{"compound": "silicon", "space_group": "Fd3̄m, No. 227", "system": "ordered B-for-Si substitution (1 per 8 Si sites), charge-neutral Si₇B cell with P4̄3m symmetry, sheared on the (111) plane in the [112̄] direction, remaining stresses relaxed to zero", "method": "RPBE", "true shear stress (at 21% shear strain) [GPa]": 7.45, "true shear stress (at 24.5% shear strain) [GPa]": 7.88, "true shear stress (at 28% shear strain) [GPa]": 8.05, "true shear stress (at 31.5% shear strain) [GPa]": 8.26, "true shear stress (at 35% shear strain) [GPa]": 8.12, "true shear stress (at 38.5% shear strain) [GPa]": 6.60}
{"compound": "silicon carbide", "space_group": "P6₃mc, No. 186", "system": "4H polytype, pure shear stress on the (0001) plane in the [21̄1̄0] direction", "method": "RPBE", "true shear stress (at 21% shear strain) [GPa]": 26.7, "true shear stress (at 24.5% shear strain) [GPa]": 29.0, "true shear stress (at 28% shear strain) [GPa]": 30.5, "true shear stress (at 31.5% shear strain) [GPa]": 30.7, "true shear stress (at 33.2% shear strain) [GPa]": 30.5}
{"compound": "aluminum nitride", "space_group": "P6₃mc, No. 186", "system": "ordered Y-for-Al substitution (1 per 8 Al sites), wurtzite, charge-neutral Al₇YN₈ supercell, space group P3m1, (101̄0)[1̄21̄0] shear, other stress components relaxed", "method": "RPBE", "true shear stress (at 21% shear strain) [GPa]": 11.9, "true shear stress (at 24.5% shear strain) [GPa]": 12.4, "true shear stress (at 28% shear strain) [GPa]": 11.9}
{"compound": "carbon", "space_group": "Fd3̄m, No. 227", "system": "pure shear stress on the (111) plane in the [112̄] direction", "method": "RPBE", "true shear stress (at 21% shear strain) [GPa]": 76.9, "true shear stress (at 24.5% shear strain) [GPa]": 83.0, "true shear stress (at 28% shear strain) [GPa]": 87.3, "true shear stress (at 30.4% shear strain) [GPa]": 89.1, "true shear stress (at 31.5% shear strain) [GPa]": 89.1, "true shear stress (at 32.4% shear strain) [GPa]": 88.4}